{"formula": "InGaZnO4", "sg": "P2/m", "case": "W on Ga's site, Ga and Zn ordered in rows, charge +1, spin 1, about Cs symmetry, nucleus: In with 6 O at 2.15 to 2.26 Å, 3.7 Å from the atom with the most spin", "xc": "HSE06", "remark": "the isotropic part lacks core polarization", "principal ¹¹⁵In hyperfine value (smallest in size) [MHz]": 35.7, "principal ¹¹⁵In hyperfine value (middle in size) [MHz]": 35.7, "principal ¹¹⁵In hyperfine value (largest in size) [MHz]": 39.5}
{"formula": "cubic InP", "sg": "F-43m, No. 216", "case": "Si_P, charge 0, spin 1/2, about Cs symmetry, nucleus: In with 4 P at 2.56 to 2.57 Å, 6.47 Å from the atom with the most spin, mean of 2 alike", "xc": "HSE06", "remark": "sensitive to the k-mesh; the isotropic part lacks core polarization", "principal ¹¹⁵In hyperfine value (smallest in size) [MHz]": -11.4, "principal ¹¹⁵In hyperfine value (middle in size) [MHz]": -33.2, "principal ¹¹⁵In hyperfine value (largest in size) [MHz]": -33.8}
{"formula": "bixbyite In2O3", "sg": "Ia-3", "case": "C on O's site next to Ga on In's site, charge +3, spin 1/2, on the In site with 6 O at a mean 2.19 Å, about C1 symmetry, nucleus: In with 5 O at 2.08 to 2.29 Å, 6.24 Å from the atom with the most spin", "xc": "HSE06", "remark": "probably depends on the cell's size; the isotropic part lacks core polarization", "principal ¹¹⁵In hyperfine value (smallest in size) [MHz]": 249, "principal ¹¹⁵In hyperfine value (middle in size) [MHz]": 249, "principal ¹¹⁵In hyperfine value (largest in size) [MHz]": 254}
{"formula": "diamond cubic Si", "sg": "Fd-3m", "case": "Au on Si's site next to In on Si's site, charge -1, spin 1/2, about Cs symmetry, nucleus: In with 3 Si at 2.53 to 2.54 Å and 1 Au at 2.74 Å, part of the defect, 3.84 Å from the atom with the most spin", "xc": "HSE06", "remark": "the isotropic part lacks core polarization", "principal ¹¹⁵In hyperfine value (smallest in size) [MHz]": -42.8, "principal ¹¹⁵In hyperfine value (middle in size) [MHz]": -54.0, "principal ¹¹⁵In hyperfine value (largest in size) [MHz]": -63.1}